DFT results

r²SCAN predicts that the Mo-Mo pair (Mo on Cu's site) in copper (space group Fm-3m, No. 225) (108-site supercell, pair separation 3.65 Å, lattice-site separation 3.57 Å, 4 common host neighbors) (remark: this method missed its lab check on indium's pairs in Cu and Ag; the interaction reaches far, so further shells and periodic images may matter) has a binding energy (positive for attraction) of 0.125 eV.
r²SCAN predicts that the Mg-O pair (Mg on Mo's site and interstitial O) in molybdenum (space group Im-3m, No. 229) (108-site cell, d_pair = 2.20 Å, 4 host neighbors in common, CN(O–Mo) = 5) (remark: not checked against measurements; the interaction reaches far, so further shells and periodic images may matter) has a binding energy (positive for attraction) of 0.769 eV.
r²SCAN predicts that the Mn-C pair (Mn on Ir's site and interstitial C) in iridium (space group Fm-3m, No. 225) (supercell size: 108 sites) (remark: not checked against measurements; the functionals find different magnetic states) has a maximum binding energy among the configurations examined (attraction positive) of 0.311 eV.
RPBE on rescaled r²SCAN geometries predicts that the Al-N pair (Al on Ru's site and interstitial N) in Ru (space group P63/mmc) (96-site supercell) (remark: not checked against measurements; the interaction reaches far, so further shells and periodic images may matter) has a maximum binding energy among the configurations examined (attraction positive) of 0.350 eV.